formula; system; method; remark; result
an isolated pair of neutral Ga and Kr atoms; lowest electronic state found, head-on collision, by centre-of-mass energy; scalar-relativistic Hartree-Fock; not checked against measurements; "minimum internuclear distance at a collision energy of 1 eV 2.516 Å; minimum internuclear distance at a collision energy of 3 eV 2.109 Å; minimum internuclear distance at a collision energy of 10 eV 1.711 Å; minimum internuclear distance at a collision energy of 30 eV 1.391 Å; minimum internuclear distance at a collision energy of 100 eV 1.067 Å; minimum internuclear distance at a collision energy of 300 eV 0.819 Å"
single gas-phase pair of neutral Te and Au atoms; lowest electronic state found, head-on collision, by centre-of-mass energy; scalar-relativistic LDA; not checked against measurements; "minimum internuclear distance at a collision energy of 1 eV 1.923 Å; minimum internuclear distance at a collision energy of 3 eV 1.858 Å; minimum internuclear distance at a collision energy of 10 eV 1.714 Å; minimum internuclear distance at a collision energy of 30 eV 1.520 Å; minimum internuclear distance at a collision energy of 100 eV 1.267 Å; minimum internuclear distance at a collision energy of 300 eV 1.024 Å"
single gas-phase pair of neutral Sr and Bi atoms; lowest electronic state found, head-on collision, by centre-of-mass energy; scalar-relativistic r2SCAN; not checked against measurements; "minimum internuclear distance at a collision energy of 300 eV 0.997 Å; minimum internuclear distance at a collision energy of 1000 eV 0.738 Å; minimum internuclear distance at a collision energy of 3000 eV 0.534 Å"
single gas-phase pair of neutral Ne and Pd atoms; lowest electronic state found, head-on collision, by centre-of-mass energy; scalar-relativistic PBE0; not checked against measurements; "minimum internuclear distance at a collision energy of 1 eV 1.942 Å; minimum internuclear distance at a collision energy of 3 eV 1.689 Å; minimum internuclear distance at a collision energy of 10 eV 1.426 Å; minimum internuclear distance at a collision energy of 30 eV 1.191 Å; minimum internuclear distance at a collision energy of 100 eV 0.929 Å; minimum internuclear distance at a collision energy of 300 eV 0.696 Å"
single gas-phase pair of neutral S and Kr atoms; lowest electronic state found, head-on collision, by centre-of-mass energy; scalar-relativistic PBE0; not checked against measurements; "minimum internuclear distance at a collision energy of 1 eV 2.353 Å; minimum internuclear distance at a collision energy of 3 eV 1.843 Å; minimum internuclear distance at a collision energy of 10 eV 1.568 Å; minimum internuclear distance at a collision energy of 30 eV 1.321 Å; minimum internuclear distance at a collision energy of 100 eV 1.039 Å; minimum internuclear distance at a collision energy of 300 eV 0.764 Å"
single gas-phase pair of neutral Li and Au atoms; lowest electronic state found, head-on collision, by centre-of-mass energy; scalar-relativistic ωB97M-V; not checked against measurements; "minimum internuclear distance at a collision energy of 1000 eV 0.3583 Å; minimum internuclear distance at a collision energy of 3000 eV 0.224 Å"
single gas-phase pair of neutral Hg and Pb atoms; lowest electronic state found, head-on collision, by centre-of-mass energy; scalar-relativistic r2SCAN; "not checked against measurements; lacks spin-orbit coupling, which matters here"; "minimum internuclear distance at a collision energy of 1 eV 2.269 Å; minimum internuclear distance at a collision energy of 3 eV 2.103 Å; minimum internuclear distance at a collision energy of 10 eV 1.864 Å; minimum internuclear distance at a collision energy of 30 eV 1.617 Å; minimum internuclear distance at a collision energy of 100 eV 1.336 Å"
single gas-phase pair of neutral Kr and Ag atoms; lowest electronic state found, head-on collision, by centre-of-mass energy; scalar-relativistic ωB97M-V; not checked against measurements; "minimum internuclear distance at a collision energy of 1 eV 2.306 Å; minimum internuclear distance at a collision energy of 3 eV 2.017 Å; minimum internuclear distance at a collision energy of 10 eV 1.713 Å; minimum internuclear distance at a collision energy of 30 eV 1.440 Å; minimum internuclear distance at a collision energy of 100 eV 1.149 Å; minimum internuclear distance at a collision energy of 300 eV 0.911 Å"
single gas-phase pair of neutral Co and Ir atoms; lowest electronic state found, head-on collision, by centre-of-mass energy; scalar-relativistic MP2; "not checked against measurements; lacks spin-orbit coupling, which matters here"; minimum internuclear distance at a collision energy of 100 eV 1.063 Å
an isolated pair of neutral Cs and Hg atoms; lowest electronic state found, head-on collision, by centre-of-mass energy; scalar-relativistic MP2; not checked against measurements; "minimum internuclear distance at a collision energy of 1000 eV 0.787 Å; minimum internuclear distance at a collision energy of 3000 eV 0.577 Å"
single gas-phase pair of neutral N and O atoms; lowest electronic state found, head-on collision, by centre-of-mass energy; scalar-relativistic ωB97M-V; not checked against measurements; "minimum internuclear distance at a collision energy of 1 eV 0.877 Å; minimum internuclear distance at a collision energy of 3 eV 0.854 Å; minimum internuclear distance at a collision energy of 10 eV 0.795 Å; minimum internuclear distance at a collision energy of 30 eV 0.696 Å; minimum internuclear distance at a collision energy of 100 eV 0.551 Å; minimum internuclear distance at a collision energy of 300 eV 0.4018 Å"
single gas-phase pair of neutral S and Sc atoms; lowest electronic state found, head-on collision, by centre-of-mass energy; scalar-relativistic r2SCAN; not checked against measurements; "minimum internuclear distance at a collision energy of 1 eV 1.607 Å; minimum internuclear distance at a collision energy of 3 eV 1.553 Å; minimum internuclear distance at a collision energy of 10 eV 1.420 Å; minimum internuclear distance at a collision energy of 30 eV 1.203 Å; minimum internuclear distance at a collision energy of 100 eV 0.938 Å; minimum internuclear distance at a collision energy of 300 eV 0.700 Å"
single gas-phase pair of neutral O and Co atoms; lowest electronic state found, head-on collision, by centre-of-mass energy; scalar-relativistic MP2; not checked against measurements; "minimum internuclear distance at a collision energy of 1000 eV 0.3794 Å; minimum internuclear distance at a collision energy of 3000 eV 0.2362 Å"
an isolated pair of neutral K and Ti atoms; lowest electronic state found, head-on collision, by centre-of-mass energy; scalar-relativistic CCSD(T); "not checked against measurements; less sure, as one determinant describes the pair poorly"; "minimum internuclear distance at a collision energy of 1 eV 2.314 Å; minimum internuclear distance at a collision energy of 3 eV 1.935 Å; minimum internuclear distance at a collision energy of 1000 eV 0.4797 Å"
single gas-phase pair of neutral B and Sr atoms; lowest electronic state found, head-on collision, by centre-of-mass energy; scalar-relativistic Hartree-Fock; not checked against measurements; "minimum internuclear distance at a collision energy of 1000 eV 0.3726 Å; minimum internuclear distance at a collision energy of 3000 eV 0.2244 Å"
single gas-phase pair of neutral Mo and Hf atoms; lowest electronic state found, head-on collision, by centre-of-mass energy; scalar-relativistic MP2; "not checked against measurements; lacks spin-orbit coupling, which matters here; less sure, as one determinant describes the pair poorly; far from CCSD(T), as second order isn't enough"; minimum internuclear distance at a collision energy of 1 eV 1.644 Å
single gas-phase pair of neutral Na and Pt atoms; lowest electronic state found, head-on collision, by centre-of-mass energy; scalar-relativistic MP2; "not checked against measurements; lacks spin-orbit coupling, which matters here"; "minimum internuclear distance at a collision energy of 1 eV 1.830 Å; minimum internuclear distance at a collision energy of 3 eV 1.704 Å; minimum internuclear distance at a collision energy of 10 eV 1.485 Å; minimum internuclear distance at a collision energy of 30 eV 1.260 Å; minimum internuclear distance at a collision energy of 100 eV 1.000 Å"
an isolated pair of neutral Ar and Mo atoms; lowest electronic state found, head-on collision, by centre-of-mass energy; scalar-relativistic MP2; not checked against measurements; "minimum internuclear distance at a collision energy of 1000 eV 0.557 Å; minimum internuclear distance at a collision energy of 3000 eV 0.381 Å"
single gas-phase pair of neutral Cd and Pt atoms; lowest electronic state found, head-on collision, by centre-of-mass energy; scalar-relativistic r2SCAN; "not checked against measurements; lacks spin-orbit coupling, which matters here"; "minimum internuclear distance at a collision energy of 1 eV 2.022 Å; minimum internuclear distance at a collision energy of 3 eV 1.917 Å; minimum internuclear distance at a collision energy of 10 eV 1.735 Å; minimum internuclear distance at a collision energy of 30 eV 1.517 Å; minimum internuclear distance at a collision energy of 100 eV 1.246 Å"
single gas-phase pair of neutral Na and Br atoms; lowest electronic state found, head-on collision, by centre-of-mass energy; scalar-relativistic ωB97M-V; not checked against measurements; "minimum internuclear distance at a collision energy of 1000 eV 0.460 Å; minimum internuclear distance at a collision energy of 3000 eV 0.3026 Å"
an isolated pair of neutral Nb and Cs atoms; lowest electronic state found, head-on collision, by centre-of-mass energy; scalar-relativistic CCSD(T); not checked against measurements; "minimum internuclear distance at a collision energy of 30 eV 1.578 Å; minimum internuclear distance at a collision energy of 100 eV 1.269 Å; minimum internuclear distance at a collision energy of 300 eV 0.983 Å; minimum internuclear distance at a collision energy of 1000 eV 0.712 Å; minimum internuclear distance at a collision energy of 3000 eV 0.510 Å"
single gas-phase pair of neutral Sc and Br atoms; lowest electronic state found, head-on collision, by centre-of-mass energy; scalar-relativistic r2SCAN; not checked against measurements; "minimum internuclear distance at a collision energy of 1 eV 1.789 Å; minimum internuclear distance at a collision energy of 3 eV 1.720 Å; minimum internuclear distance at a collision energy of 10 eV 1.565 Å; minimum internuclear distance at a collision energy of 30 eV 1.345 Å; minimum internuclear distance at a collision energy of 100 eV 1.050 Å; minimum internuclear distance at a collision energy of 300 eV 0.793 Å"
single gas-phase pair of neutral Nb and Pd atoms; lowest electronic state found, head-on collision, by centre-of-mass energy; scalar-relativistic CCSD(T); "not checked against measurements; less sure, as one determinant describes the pair poorly"; "minimum internuclear distance at a collision energy of 100 eV 1.132 Å; minimum internuclear distance at a collision energy of 1000 eV 0.685 Å"
an isolated pair of neutral Sb and Cs atoms; lowest electronic state found, head-on collision, by centre-of-mass energy; scalar-relativistic PBE0; not checked against measurements; "minimum internuclear distance at a collision energy of 1 eV 2.498 Å; minimum internuclear distance at a collision energy of 3 eV 2.248 Å; minimum internuclear distance at a collision energy of 10 eV 1.948 Å; minimum internuclear distance at a collision energy of 30 eV 1.651 Å; minimum internuclear distance at a collision energy of 100 eV 1.310 Å; minimum internuclear distance at a collision energy of 300 eV 1.021 Å"